Formula	Space group	Case	Functional	Largest on-site spin moment [Bohr magnetons]
InVSe$_4$ (indium vanadium selenide)	P2$_1$/c	ferromagnetic configuration	HSE06 hybrid DFT	2.260